{"compound": "(100) face of palladium with one nickel atom incorporated substitutionally in its first atomic layer", "method": "BEEF-vdW on rescaled rev-vdW-DF2 geometries", "remark": "the same calculation in rev-vdW-DF2 missed its lab check on pure metals; magnetic, but relaxed without spin; reference state: magnetic, but relaxed without spin", "segregation energy relative to the equivalent site 3.9 Å below the surface (negative if this site is favored) [eV]": 0.20}
{"compound": "Ir", "space_group": "Fm-3m", "system": "La on Ir's site at the coherent twin boundary on (111)", "method": "PBEsol on r2SCAN geometries", "remark": "not checked against measurements; the reference site may not be converged", "ΔE_seg (site adjacent to the fault plane, nearest position, negative = segregation favored) [eV]": -0.063, "E_seg at the most stable site near the fault, negative for binding [eV]": -0.189}
{"compound": "Si", "space_group": "No. 227", "system": "Sb on Si's site at the coherent twin boundary on (111), charge 0, with its carrier, as in a heavily doped crystal", "method": "PBEsol on rescaled r2SCAN geometries (VASP)", "remark": "not checked against measurements", "ΔE_seg (site adjacent to the fault plane, nearest position, negative = segregation favored) [eV]": -0.045}
{"compound": "CdSe", "space_group": "No. 186", "system": "interstitial H at the I2 stacking fault on (0001), charge +1", "method": "PBEsol on r2SCAN geometries", "remark": "not checked against measurements", "minimum segregation energy over sites in the planar fault, for the side of the polar fault on which the defect has the lower energy, negative if bound to the fault [eV]": 0.011, "minimum segregation energy over sites near the planar fault, for the side of the polar fault on which the defect has the lower energy, negative if bound to the fault [eV]": -0.007}